## amorphous indium gallium zinc oxide with an atomic ratio of In:Ga:Zn = 3:1:1, In atom (bonded to 5 O and 1 H; to 6 O without the defect; 1.98 Å from the defect) at an O vacancy holding one H (charge +1; as H on metal; the missing O was bonded to 3 In; nearest metals In at 2.0 Å, In at 2.1 Å, In at 2.3 Å, Zn at 2.8 Å and Ga at 3.3 Å)
r2SCAN results
remark: not checked against measurements; a learned potential made the glass; includes a lasting rearrangement of the glass; without the cell's charged background, about 0.2 eV higher per unit of positive charge; with the core hole its sign may differ
initial-state In 1s core-level binding energy shift relative to the In average in the defect-free film: 0.12 eV
initial-state In 1s core-level binding energy shift relative to the same atom in the defect-free structure: 0.41 eV

## h-BN, boron on the nitrogen site adjacent to boron on the nitrogen site, at the measured lattice, charge +1, spin 1/2, about Cs symmetry, nucleus: B with 4 B at 1.56 to 1.81 Å, part of the defect and with the most spin, mean of 2 alike
r2SCAN on HSE06 geometries results
C_Q(¹¹B): 4.24 MHz
Voronoi spin population of the atom: 0.235 electrons

## AlN, lithium-on-aluminum substitution adjacent to a beryllium-on-aluminum substitution, charge -1, spin 1, about C1 symmetry, nucleus: Al with 4 N at 1.88 to 1.89 Å, 1.89 Å from the atom with the most spin
PBEsol on HSE06 geometries results
²⁷Al nuclear quadrupole coupling constant (NQCC): -2.84 MHz
Voronoi spin population of the atom: 0.003 electrons

## Bi substituted at the Ti position in non-crystalline Ti₄₂Si₈N₅₀, mean over sites
r2SCAN results
remark: not checked against measurements; a learned potential made the glass; some hops differ from the host atom's; some hops don't start from their lowest state; only 2 sites gave a value; sites were chosen for an easy hop of the host's atom
binding energy to a neighboring Ti vacancy (positive = attractive): 0.54 eV
activation energy offset from titanium self-diffusion by vacancy hopping (migration energy difference minus vacancy binding energy): -1.18 eV

## theta-Al₂O₃ [C2/m, No. 12], vacant aluminum site adjacent to a nitrogen-on-oxygen substitution, charge +3, spin 1/2, on the Al site with 4 O at a mean 1.77 Å and the O site with 3 Al at a mean 1.83 Å, about Cs symmetry, nucleus: Al with 4 O at 1.74 to 1.89 Å, 2.86 Å from the atom with the most spin, mean of 2 alike
HSE06 results
remark: the isotropic part lacks core polarization
smallest-magnitude principal value of the ²⁷Al hyperfine tensor: -0.43 MHz
principal ²⁷Al hyperfine coupling of second-largest magnitude: -2.95 MHz
largest-magnitude principal value of the ²⁷Al hyperfine tensor: -3.03 MHz

## amorphous indium gallium zinc oxide with an atomic ratio of In:Ga:Zn = 4:1:1, O atom (bonded to 3 In and 1 Ga; to 4 In and 1 Ga without the defect; 3.05 Å from the defect) at interstitial H (charge +1; as a hydroxyl; nearest metals Zn at 2.3 Å, Ga at 2.5 Å, In at 2.6 Å, In at 3.4 Å and In at 3.4 Å)
HSE06 on r2SCAN geometries results
remark: such values missed their lab check; a learned potential made the glass; includes a lasting rearrangement of the glass
nuclear quadrupole coupling constant C_Q of ¹⁷O: 2.74 MHz

## O₂ molecule at an interstitial site in amorphous InGaZnO with an In:Ga:Zn ratio of 2:1:3, mean over sites beside voids, Fermi level at the conduction band minimum, against O2 gas
r2SCAN results
remark: a learned potential made the glass; not checked against measurements, and a related check on crystals missed; without dispersion
energy of formation for charge state 0: 0.99 eV
energy of formation for charge state -1: 0.60 eV

## ZnSe (F-43m) with Cl on 1.56% of the Se sites (3.4×10²⁰ cm⁻³), periodic array of neutral dopants, at the undoped r2SCAN lattice
r2SCAN results
remark: not checked against measurements
SOC correction to E_F − E_C in a rigid-band model of the pristine host at equal electron density: 0.003 eV

## adsorbed RuCl₂(CO)₃ on the aluminum-terminated (100) surface of RuAl already bearing 1.9 CH₃CH(CH₂)CH₃ per square nanometer, 1.07 nm² cell
r2SCAN+rVV10//rev-vdW-DF2 results
remark: the same calculation in rev-vdW-DF2 missed its lab check on clean surfaces; it may split as it lands
adsorption energy ΔE_ads (exothermic negative): -4.55 eV

## clean (110) surface of tungsten, N atom (in NH2; bonded to 2 H, and to 2 W of the surface) of the adsorbed product of the step NH3 → NH2* + H* (NH3 dissociates at a bond to H), coverage 0.88 per nm²
RPBE ΔSCF on r2SCAN+rVV10 geometries results
remark: not checked against measurements; the product may have lower forms
E_B(N 1s) + Φ(adsorbate-free surface) − E_B(N 1s of N bonded to 3 H in gas-phase NH₃): -2.56 eV

## ZrSiO4 [I41/amd], N on O's site next to a vacancy of O, charge 0, spin 1/2, about Cs symmetry, nucleus: O with 1 Si at 1.63 Å and 2 Zr at 2.13 to 2.26 Å, 1.63 Å from the atom with the most spin, mean of 2 alike
HSE06 results
remark: this charge is never the stable one
p-orbital spin population in the atom's PAW sphere: 0.030 electrons

## monoclinic HfO₂ [P2₁/c, No. 14], vacant oxygen site adjacent to a lanthanum-on-hafnium substitution, in its lowest form at each charge
DD-r2SCAN results
remark: not checked against measurements
Ω_rel for q = -1 with E_F at the valence-band maximum: 10.2 Å³
relaxation volume at charge -1, Fermi level at the bottom of the conduction band: 9.0 Å³
strain derivative of the defect formation energy, dE_f/dε, for biaxial tension in the (001) plane, q = -1, E_F at the VBM: -205 meV/%
linear coefficient of E_f(ε) for uniaxial stress in the [100] direction, ε > 0 in tension, charge state -1, ε_F at the VBM: -94 meV/%